Formula  Symmetry  Case  Theory  Remark  Result
Cd5Hg3Te8 (cadmium mercury telluride)  P-4  neutral missing cadmium atom (v_Cd) (site 1 of 4), 32-atom supercell, referenced to the pure elements  MS0  doubtful: it includes the strain energy of another functional's geometry  E_f 2.5 eV
Hf8C3N3S2  P-3m1  neutral missing carbon atom (v_C) (site 1 of 2), 48-site supercell  r²SCAN  -  mean radial displacement of the defect's first coordination shell (positive outward) 0.116 angstrom; maximum displacement of a host atom from its unrelaxed position 0.116 angstrom
Co3Ge2 (cobalt germanide)  R-3m  (10-11) facet, 12.5-Å-thick slab  r²SCAN  -  magnetic moment 0.8 μB per atom
Cd4ZnS5 (cadmium zinc sulfide)  R3m  (11-20) facet, 6.1-Å-thick slab  HSE06  -  electron affinity χ 3.7 eV
Fe6GaSi (iron gallium silicide)  P4/mmm  -  PBEsol  -  average volume per atom 11 Å^3/atom
Y4ScSb5  I4/m  (100) surface, 9.6 Å film  r²SCAN  -  avg. NN distance rNN 2.961 angstrom; z_max − z_min of the slab's atomic positions 9.120 angstrom; closest atom–atom distance 2.805 angstrom
CuIn  I4/m  neutral In vacancy, 24-atom cell, In-rich  PBEsol  -  E_f 1.2 eV
TiV3B4 (titanium vanadium boride)  Cm  -  r²SCAN  -  average volume per atom 9 Å^3/atom
Sc2AsSb  P4/mmm  -  HISS  -  calculated band gap 0.0 eV
intermetallic IrRh4In5  P4/mmm  (1 0 1) facet, 12.2-Å-thick slab  TM  doubtful: it includes the strain energy of another functional's geometry  surface energy per unit area 2.2 J/m^2
KRuPb2O6  P21/c  -  PBEsol  -  electronic DOS in a window of about ±0.4 eV centered on the Fermi energy 0.386 states/eV per atom; spin polarization P close to the Fermi level 26.00 %; Voigt–Reuss–Hill shear modulus 27.93 GPa; Young's modulus E in the Hill approximation 73.19 GPa; maximum spin magnetic moment on a single atom 0.645 Bohr magnetons; Voigt-Reuss-Hill Poisson ratio ν_VRH 0.310
Sn2AsTe  R-3m  iodine on the tellurium site (I_Te), 1-in-7 replacement  PBEsol  -  electronic DOS in a window of about ±0.4 eV centered on the Fermi energy 0.450 states/eV per atom